Sc(H3SiO4)(OH)(H2O)4⁺ (aq), octahedral, singlet, ligand bound by 1 O, protonated at O ×3; ligand, in any protonation state: silicate
functional: B3LYP-D4/C-PCM with no outer waters
remark: a structure keeps a stray imaginary mode
bond distance R(Sc–O) to the ligand: 1.985 angstrom
Sc–OH distance: 1.944 angstrom
minimum Sc–O(H2O) bond distance: 2.205 angstrom
largest Sc–O_w bond distance: 2.262 angstrom